Crystal  System  Theory  Remark  Energy of the pre-reaction complex relative to the gas-phase molecule and the bare glass [eV]
porous organosilicate glass (SiCOH) with a CH3:Si ratio of 2:3 (Si27C18O45H54 model)  reaction Si-O + CH3OH → Si-OCH3 + H-O of one molecule with one Si-O bond, at one 1.63 Å bond picked for a low product, with the attacked Si bonded to 3 O and 1 C, and the leaving O to 2 Si at an angle of 138° to the bond  r2SCAN+rVV10  not checked against measurements; the glass is a bond-switching model  -0.39
vitreous Al3O3N  reaction Al-N + H2 → Al-H + H-N of one molecule with one Al-N bond, at one 2.04 Å bond picked for a low transition state, with the attacked Al bonded to 1 O and 3 N, and the leaving N to 4 Al at angles of 107°, 110° and 112° to the bond  rev-vdW-DF2 on r2SCAN+rVV10 geometries  not checked against measurements; a learned potential made the glass; the search is unsure in glasses with a metal  0.73
vitreous GeSe2  reaction Ge-Se + H2S → Ge-SH + H-Se of one molecule with one Ge-Se bond, at one 2.39 Å bond picked as typical, with the attacked Ge bonded to 4 Se, and the leaving Se to 1 Se and 1 Ge at an angle of 102° to the bond  rev-vdW-DF2 on r2SCAN+rVV10 geometries  not checked against measurements; a learned potential made the glass; includes a lasting rearrangement of the glass  0.59
vitreous La2O3  reaction La-O + NH3 → La-NH2 + H-O of one molecule with one La-O bond, at one 2.46 Å bond picked as typical, with the attacked La bonded to 7 O, and the leaving O to 4 La at angles of 104°, 106° and 135° to the bond  PBE0-D3(BJ) on r2SCAN+rVV10 geometries  not checked against measurements; a learned potential made the glass; other bonds change too; the search is unsure in glasses with a metal; includes a lasting rearrangement of the glass  -0.69
amorphous SnO2  reaction Sn-O + H2O → Sn-OH + H-O of one molecule with one Sn-O bond, at one 2.05 Å bond picked as typical, with the attacked Sn bonded to 6 O, and the leaving O to 3 Sn at angles of 102° and 130° to the bond  rev-vdW-DF2 on r2SCAN+rVV10 geometries  not checked against measurements; a learned potential made the glass; other bonds change too; the search is unsure in glasses with a metal; includes a lasting rearrangement of the glass  1.73
vitreous CaMgSi2O6  reaction Si-O + NH3 → Si-NH2 + H-O of one molecule with one Si-O bond, at one 1.7 Å bond picked for a low transition state, with the attacked Si bonded to 5 O, and the leaving O to 2 Si at an angle of 126° to the bond  PBE0-D3(BJ) on r2SCAN+rVV10 geometries  not checked against measurements; a learned potential made the glass; other bonds change too; the search is unsure in glasses with a metal  0.41
vitreous Si4O5N2  reaction Si-O + H2 → Si-H + H-O of one molecule with one Si-O bond, at one 1.63 Å bond picked as typical, with the attacked Si bonded to 2 O and 2 N, and the leaving O to 2 Si at an angle of 152° to the bond  rev-vdW-DF2 on r2SCAN+rVV10 geometries  not checked against measurements; a learned potential made the glass  -0.16
vitreous As2Se3  reaction As-Se + NH3 → As-NH2 + H-Se of one molecule with one As-Se bond, at one 2.41 Å bond picked as typical, with the attacked As bonded to 3 Se, and the leaving Se to 2 As at an angle of 94° to the bond  r2SCAN on r2SCAN+rVV10 geometries  not checked against measurements; a learned potential made the glass; other bonds change too  -0.18
amorphous LaAlO3  reaction Al-O + CH3OH → Al-OCH3 + H-O of one molecule with one Al-O bond, at one 1.78 Å bond picked for a low transition state and for a low product, with the attacked Al bonded to 4 O, and the leaving O to 3 Al and 1 La at angles of 91°, 92° and 175° to the bond  PBE0-D3(BJ) on r2SCAN+rVV10 geometries  not checked against measurements; a learned potential made the glass; the search is unsure in glasses with a metal  0.02
amorphous GeSe  reaction Ge-Ge + H2S → Ge-SH + H-Ge of one molecule with one Ge-Ge bond, at one 2.5 Å bond picked for a low product and as typical, with the attacked Ge bonded to 3 Se and 1 Ge, and the leaving Ge to 4 Ge at angles of 82°, 107° and 112° to the bond  PBE0-D3(BJ) on r2SCAN+rVV10 geometries  not checked against measurements; a learned potential made the glass  0.81
amorphous SiOCN with 11% H (modelled as Si40O40N18C10H14)  reaction Si-O + HCl → Si-Cl + H-O of one molecule with one Si-O bond, at one 1.6 Å bond picked as typical, with the attacked Si bonded to 4 O, and the leaving O to 2 Si at an angle of 142° to the bond  r2SCAN on r2SCAN+rVV10 geometries  not checked against measurements; the glass is a bond-switching model  0.06
F-doped silicon oxide (SiOF) with 7 at.% F (amorphous Si36F8O68 model)  reaction Si-F + H2S → Si-SH + HF of one molecule with one Si-F bond, at one 1.58 Å bond picked as typical, with the attacked Si bonded to F at 1.58, O at 1.60, O at 1.60 and O at 1.62 Å, and the leaving F to 1 Si  r2SCAN on r2SCAN+rVV10 geometries  not checked against measurements; the glass is a bond-switching model  -0.22
boron-doped amorphous silica (4 B per 15 Si, Si30B8O72 supercell)  reaction Si-O + H2 → Si-H + H-O of one molecule with one Si-O bond, at one 1.62 Å bond picked as typical, with the attacked Si bonded to 4 O, and the leaving O to 2 Si at an angle of 136° to the bond  rev-vdW-DF2 on r2SCAN+rVV10 geometries  not checked against measurements; the glass is a bond-switching model  0.15
densified non-crystalline SiO2  reaction Si-O + H2 → Si-H + H-O of one molecule with one Si-O bond, at one 1.62 Å bond picked as typical, with the attacked Si bonded to 4 O, and the leaving O to 2 Si at an angle of 137° to the bond  rev-vdW-DF2 on r2SCAN+rVV10 geometries  not checked against measurements; the glass is a bond-switching model  0.44
vitreous Zr2Al2O7  reaction Al-O + H2 → Al-H + H-O of one molecule with one Al-O bond, at one 1.83 Å bond picked as typical, with the attacked Al bonded to 5 O, and the leaving O to 2 Al and 1 Zr at angles of 105° and 152° to the bond  r2SCAN on r2SCAN+rVV10 geometries  not checked against measurements; a learned potential made the glass; the search is unsure in glasses with a metal  0.72
vitreous InGaZnO4  reaction In-O + H2S → In-SH + H-O of one molecule with one In-O bond, at one 2.09 Å bond picked for a low transition state, with the attacked In bonded to 5 O, and the leaving O to 1 Zn and 2 In at angles of 93° and 132° to the bond  r2SCAN+rVV10  not checked against measurements; a learned potential made the glass; other bonds change too; the search is unsure in glasses with a metal; includes a lasting rearrangement of the glass  1.06